crystal & case & functional & remark & result \\
\hline
Ge(111):H with one H on every atop site & band of the Ge-H stretch of GeH bonded to three Ge (the higher in wavenumber of 2 such; 2 modes per cell) at the reacting site after the step Ge-H* + SiMe3(NMe2) → Ge-SiMe3* + HNMe2, 1.2 nm² cell & DFT-PBEsol & the product may have lower forms & ω$_{harm}$ (intensity-weighted mean) 1995 cm-1 \\
amorphous ternary oxide containing gallium and zinc in a mole ratio of 1 to 1 & O atom (bonded to 4 Zn at 1.95 to 2.04 Å), defect-free, quenched sample 7 & r2SCAN with semicore states & such values missed their lab check; a learned potential made the glass & ¹⁷O quadrupole coupling constant (C_Q) -2.90 MHz \\
gaseous GeCl3(OSiMe3) & name: trichloro(trimethylsiloxy)germane & binary-encounter-Bethe (BEB) theory on G0W0 levels//ωB97X-D3(BJ) & not checked against measurements & 100 eV total electron ionisation (EI) cross-section 25.8 Å²; 200 eV total electron ionisation (EI) cross-section 20.1 Å²; 500 eV total electron ionisation (EI) cross-section 11.6 Å²; 1000 eV total electron ionisation (EI) cross-section 6.98 Å² \\
loss of one I atom from adsorbed MoO$_2$I$_2$ to the Mo(111) surface, leaving MoO$_2$I* and I* & - & harmonic transition-state theory on r2SCAN+rVV10//rev-vdW-DF2 & the same calculation in rev-vdW-DF2 missed its lab check on barriers; a pose with a barely broken bond is lower; it probably has a faster way to split & base-10 logarithm of the per-site reverse rate constant in s⁻¹ at 300 °C and unit coverages 5.4 \\
monoclinic HfO$_2$ & P substitutional on O, threefold O site, charge -1, P relaxed off the site, no free-carrier scattering, 1e20 defects/cm³, averaged over directions & PBEsol (partly with r2SCAN force constants) + T-matrix and Boltzmann transport & the same calculation in r2SCAN missed its lab check on dopants that give free carriers; the defect's scattering is probably a little low; the host's anharmonic force constants fit less well than usual & relative reduction in κ$_{ph}$ (300 K) 23 %; additional thermal resistivity at 300 K 23 m K/kW \\
amorphous phase of In-Ga-Zn-O with 1:4:1 cation stoichiometry & O atom (bonded to 3 Ga; 3.31 Å from the defect) at an O vacancy holding one H (charge -1; as H on metal; the missing O was bonded to 1 In, 1 Ga and 1 Zn; nearest metals Ga at 1.5 Å, In at 1.8 Å, Zn at 2.3 Å, In at 3.4 Å and Ga at 3.6 Å) & DFT-r2SCAN & such values missed their lab check; a learned potential made the glass; metals trap two of the electrons, and in HSE06 such forms are almost never as stable as charge +1 & ¹⁷O quadrupole coupling constant (C_Q) 4.41 MHz; EFG asymmetry parameter η 0.40 \\
CuAu-I ordered In$_{0.5}$Ga$_{0.5}$As & Be substitutional on Ga next to a vacancy on the As sublattice, In and Ga in alternate (001) planes (the real alloy is mostly random), charge +2, Cs symmetry, local vibrational mode: the 2nd highest of 3 & PBEsol at r2SCAN's lattice & - & ω$_{harm}$ (64-site cell, 1 k-point) 524 cm-1 \\
m-ZrO$_2$ & C substitutional on O next to a Mg substitutional on Zr, charge 0, spin 1, on the O site with 3 Zr at a mean 2.09 Å, about C1 symmetry, nucleus: Zr with 6 O at 2.04 to 2.32 Å and 1 C at 2.52 Å, 2.52 Å from the atom with the most spin & PBEsol on HSE06 geometries & - & net spin within the atom's Voronoi cell 0.102 electrons \\